manganese(II) nitride (space group R$\bar{3}$c, rhombohedral); GGA-PBEsol; ΔH$_{f}$: -0.41 eV/atom; vs expt.: Mn3N2 (η, I4/mmm): formation enthalpy -0.39722 eV/atom (298 K)
Na$_{2}$ScSbS$_{4}$ (space group P2/m, monoclinic); TM; ΔH$_{f}$: -1.31 eV/atom
GdY$_{3}$Sc$_{4}$O$_{12}$ (space group Pm, monoclinic); SevenNet-l3i5+D3(BJ) (machine-learned potential); ΔH$_{f}$: -3.63 eV/atom
CaY$_{8}$ (space group I4/mmm, tetragonal); DFT-LDA (remark: doubtful: it includes the strain energy of another functional's geometry); ΔH$_{f}$: 0.10 eV/atom
La12Ag2AuZn6Al3 (space group C2/m); GGA-PBEsol; ΔH$_{f}$: -0.32 eV/atom
Ti$_{4}$PdPt$_{3}$ (space group Fmm2, orthorhombic); mBEEF (remark: doubtful: it includes the strain energy of another functional's geometry); ΔH$_{f}$: -0.98 eV/atom
InSb3S2Te4 (space group P1), sheet, 1 layer; vdW-DF (remark: doubtful: it includes the strain energy of another functional's geometry); ΔH$_{f}$: -0.16 eV/atom
Hf$_{2}$ZrTiSe$_{8}$ (space group P2/m, monoclinic), 2D slab, number of layers: 1; r2SCAN meta-GGA (remark: doubtful: it includes the strain energy of another functional's geometry); ΔH$_{f}$: -1.46 eV/atom
NbRhP (space group Pnma, orthorhombic); PET-MAD-S 1.6 (machine-learned potential); ΔH$_{f}$: -0.98 eV/atom
Rh4Cu3NiAl4 (space group Amm2); N12; ΔH$_{f}$: -0.25 eV/atom
BaEuCu$_{2}$Ga$_{4}$ (space group Amm2, orthorhombic); HSE06 hybrid DFT; ΔH$_{f}$: -0.38 eV/atom
Nb$_{2}$MoS$_{6}$, 2D slab; GGA-PBEsol; ΔH$_{f}$: -1.06 eV/atom